First-principles data

According to RPBE on rescaled r²SCAN geometries, an unsupported nanowire of diameter 0.96 nm with its axis along [100], made of AuAl2 (purple plague) in Fm-3m (24 atoms per repeat, as Al16Au8) has a density of states at the Fermi level of 0.358 states/(eV atom).
According to DD-r²SCAN, a Zn_Ti center in anatase titanium dioxide (net spin 1 μB at charge +1 and 0 μB at charge 0) (remark: the same atoms are lower as another defect; the host also self-traps holes; such values missed their lab check) has a vertical photoionization energy for hole emission from charge state +1 of 2.63 eV.
At the ωB97X-D3(BJ) level, the gas-phase reaction MoCp2 + Si(OH)2(OSiH3)2 → MoH(OSi(OH)(OSiH3)2)Cp2 (second reactant: a molecular model of a geminal silanol; surface modeled: silica) shows a Hirshfeld charge on Mo in the product of 0.51 e.
At the hybrid DFT (HSE06) level, Ca on Ga's site in GaAl7N8 in Cm (an ordered alloy) (remark: a lower state may be missing; not checked against measurements) shows a zero-phonon line for electron capture in charge state 0 of 4.21 eV, a Franck–Condon shift for electron capture at charge 0 of 0.80 eV, an average vibrational quantum for electron capture by a centre of charge 0 of 74 meV, a Huang–Rhys factor (lower bound) for electron capture in the 0 charge state of 10.9, a classical electron capture barrier for charge state 0 of 3.61 eV and a luminescence band maximum for radiative capture of an electron by the defect with charge 0 of 3.40 eV.
At the RPBE//r²SCAN+rVV10 level, the ligand transfer F* + Zn(CH3)2 → CH3* + ZnF(CH3), which hands CH3 to a top Al atom (originally bonded to 2 O and 2 F) on amorphous Al2O3 surface with an F coverage of 7.2 nm⁻² (1.11 nm² cell) (remark: not checked against measurements; one patch of a glass that a learned potential made; the surface is metastable, as it has a lower form) shows an energy of the most stable bound state found, relative to the separated reactants of -0.17 eV and an E(separated products) − E(most strongly bound state found) of 0.88 eV.
According to RPBE, a Ni adatom on bare RuO2(110) (unreacted with the surface) (remark: the same calculation in r2SCAN+rVV10 missed its lab check; the slab's magnetism may be an artefact) has an adsorption energy relative to the isolated gas-phase atom (positive = exothermic) of 2.63 eV.
At the ωB97X-D3(BJ) level, the gas-phase abstraction Ti(N(CH3)2)2Cl2 + O → Ti(CH3NCH2)(N(CH3)2)Cl2 + OH shows an entropy of reaction at 298 K and 1 bar of 31.4 J/(mol K) and a ΔZPE_rxn of -9.1 kJ/mol.
At the r²SCAN+rVV10 level, the ligand transfer F* + AlCl(CH3)2 → CH3* + AlFCl(CH3), which hands CH3 to the added Al atom (originally bonded to 5 F; already with 1 CH3 in place of as many F) on α-AlF3 (01-12) surface with one additional AlF3 unit on it (1.92 nm² cell) shows a C-Al distance of the newly formed bond in the product of 1.93 Å.
At the r²SCAN+rVV10 level, a shorted capacitor of wurtzite ZnO (0001) between Cu(111) electrodes (8 cation planes thick, fcc Cu strained to fit the film, abrupt single-domain model) (remark: not checked against measurements; a band edge is near the Fermi level in r2SCAN+rVV10, so carriers may spill into the film) shows a normal component of the zero-field polarization for the geometry of the film's central layers, measured from the centrosymmetric layered hexagonal structure of 86.8 μC/cm².
At the RPBE//rev-vdW-DF2 level, an adlayer of Cp on Al-terminated D023-ZrAl3(110) (1.47 nm² cell) (remark: not checked against measurements) shows an E_f per adsorbate at 0.7 nm⁻² (average, referenced to CH4(g) and H2(g)) of 6.12 eV, an E_f per adsorbate at 1.4 nm⁻² (average, referenced to CH4(g) and H2(g)) of 6.17 eV, an E_f per adsorbate at 2.0 nm⁻² (average, referenced to CH4(g) and H2(g)) of 6.25 eV, an E_f per adsorbate at 2.7 nm⁻² (average, referenced to CH4(g) and H2(g)) of 6.41 eV, an E_f per adsorbate at 3.4 nm⁻² (average, referenced to CH4(g) and H2(g)) of 6.64 eV and an E_f per adsorbate at 4.1 nm⁻² (average, referenced to CH4(g) and H2(g)) of 6.83 eV.
At the hybrid DFT (HSE06) level, F interstitial in amorphous In-Ga-Zn-O (In:Ga:Zn = 3:1:1) (at a site where it rests at charge -1 as a fluoride ion, with F bonded to In at 2.24 Å, In at 2.34 Å, In at 2.47 Å, Fermi level at the conduction band minimum, against ½F2) (remark: a learned potential made the glass; not checked against measurements; one site in one model) shows a defect formation energy, q = -1 of -3.02 eV.
At the hybrid DFT (HSE06) level, C on Se's site beside C on Se's site across the layer in free-standing monolayer 2H-WSe2 shows a most stable charge state for EF at midgap of -1 e, an upper end of the range of stable charges of 0.00 e and a smallest stable q (signed) of -2 e.
According to binary-encounter-Bethe (BEB) theory on Hartree-Fock orbitals with an ωB97M-V threshold, gaseous Te(SiH3)Cl (name: chloro(silyl)tellurium) (remark: this method missed its lab check) has a total electron-impact ionization cross section at the peak of 12.6 Å².
At the PBEsol on HSE06 geometries level, In on Si's site next to interstitial Cr in diamond cubic Si in Fd-3m (charge +1, spin 2, about Cs symmetry) shows a total spin population on the Cr atoms of 3.10 electrons, a total spin population on the In atoms of 0.01 electrons and a total spin population on the Si atoms of 0.89 electrons.
At the DD-r²SCAN level, F_i–F_i in InGaZnO4 (IGZO) in P2/m (with its cations ordered, net spin 1 μB at charge -1 and 0 μB at charge -2, in a metastable form at charge -2) (remark: one charge is never the lowest (negative U); such values missed their lab check) shows an Eem for electron capture at q = -1 (vertical, if radiative) of 0.22 eV, an E_opt (vertical), electron photoionization to the conduction band from charge -2 of 2.83 eV, a photon energy of vertical emission on hole capture at charge -2, if radiative of 1.26 eV and a vertical photoionization energy for hole emission from charge state -1 of 3.86 eV.
At the r²SCAN+rVV10 level, the 8-formula-unit perovskite SrTiO3 cell containing 1 In and 1 Nb in place of Ti atoms (lowest arrangement found, stress-free, space group P1) (remark: not checked against measurements) shows an oxygen character of the valence-band-edge states of 0.97, a Ti contribution to the conduction band minimum of 0.74, a Nb contribution to the conduction band minimum of 0.18 and an O contribution to the conduction band minimum of 0.06.
According to hybrid DFT (HSE06), interstitial C near the interface of SiO2 on 4H-SiC(1-100) (2.4 Å into the 4H-SiC from interface 1, bonded to 1 C + 2 Si at charge +2, bonded to 1 C + 3 Si at charge -2) (remark: one site in one model; its depth differs with its charge) has a net spin magnetic moment in charge state +2 of 0.00 μB, a C–C bond length, the shortest bond of the C atom, in charge state +2 of 1.255 Å and an atomic charge of C in the intrinsic atomic orbital basis, charge state +2 of -0.30 e.
According to PBEsol on HSE06 geometries, vanadium substituting for Zr in baddeleyite (zirconium dioxide) (charge 0, spin 1/2, about C1 symmetry, nucleus: O with 1 V at 1.76 Å and 2 Zr at 2.27 to 2.28 Å, 1.76 Å from the atom with the most spin) has a ¹⁷O Fermi contact term of 4.96 MHz, a ¹⁷O dipolar hyperfine coupling T (A∥ = a_iso + 2T) of 3.15 MHz, an eQV_zz/h at the ¹⁷O nucleus of -1.26 MHz and a spin-up minus spin-down electron count in the atom's Voronoi cell of -0.033 electrons.
According to HSE06-D3(BJ)//r²SCAN+rVV10, the reaction Hf(OH)3* + Cl* → Hf vacancy + HfCl(OH)3(g) at a top Hf atom (originally bonded to 4 O and 3 Cl) on chlorinated (-111) facet of m-HfO2 carrying 9.2 Cl per square nanometre (1.31 nm² cell) (remark: not checked against measurements; a state may be metastable; includes the strain of a crowded layer; may include a rearrangement of the surface) has an energy required for desorption of the etch product of 3.84 eV.
At the hybrid DFT (HSE06) level, B on Al's site next to Si on Al's site in wurtzite AlN in P63mc (charge 0, spin 1/2, about C1 symmetry, nucleus: Al with 4 N at 1.88 to 1.93 Å, 2.48 Å from the atom with the most spin) shows a ²⁷Al CQ of -2.32 MHz, an asymmetry parameter η of 0.12, a spin-up minus spin-down electron count in the atom's Voronoi cell of 0.067 electrons, a s-orbital spin population in the atom's PAW sphere of -0.001 electrons, a local p-channel spin population (PAW-sphere projection) of 0.010 electrons and an integrated d spin density inside the atomic PAW sphere of 0.014 electrons.
According to HSE06 on r²SCAN geometries, an O atom (bonded to 4 In; to 3 In without the defect; 3.62 Å from the defect) at interstitial H (charge -1; as H on metal; nearest metals In at 1.7 Å, In at 2.5 Å, In at 3.1 Å, In at 3.3 Å and In at 3.4 Å) in amorphous In-Zn oxide (In:Zn = 5:1) (remark: such values missed their lab check; a learned potential made the glass; usually not the lowest form at this charge; includes a lasting rearrangement of the glass; the sign means little, as η is near 1) has a ¹⁷O C_Q of 3.84 MHz.
At the r²SCAN+rVV10 level, the ligand transfer F* + Si(CH3)4 → CH3* + SiF(CH3)3, which hands CH3 to a top Y atom (originally bonded to 8 F) on YF3(010) (1.66 nm² cell) (remark: this method missed its lab check on barriers) shows an energy barrier from the adsorbed state of 2.25 eV, a TS energy relative to separated reactants of 1.81 eV, an ETS − E_products(ads) of 1.31 eV and an effective activation energy Ea,eff (largest uphill climb from any state to a later one, desorption included) of 2.25 eV.
At the r²SCAN+rVV10 on rev-vdW-DF2 geometries level, an ordered monolayer of the carboxylic acid C7H6O2 (R-COOH → RCOO* + ½ H2, R = phenyl) on bare Cu(110) (3.19 molecules per nm², 2 per cell) (remark: not checked against measurements; a thicker slab binds a little more weakly) shows an average reaction energy per adsorbate (uncoated surface and gas as reference, negative = favourable) of -1.80 eV.
At the TASK on r²SCAN+rVV10 geometries level, oxygen-doped 2H-WSe2 (P63/mmc) at a doping level of 6.7×10²⁰ atoms/cm³ (2.08% Se-site substitution) (bulk layered crystal, periodic array of neutral dopants, at the undoped r2SCAN+rVV10 lattice, no spin-orbit coupling) (remark: not checked against measurements) shows a conduction electron group velocity as a fraction of the undoped band's at the filling level for one electron per dopant atom, corrected for folding by the dopant superlattice of 0.97, an unfolded conduction-band spectral weight at the Fermi level expected for one electron per dopant of 89 %, an O-derived fraction of the conduction band (CB) at the nominal Fermi level for one electron per impurity of 0.2 % and a projected weight of the undoped conduction band on the atom to be replaced, at the level one electron per dopant would reach of 0.5 %.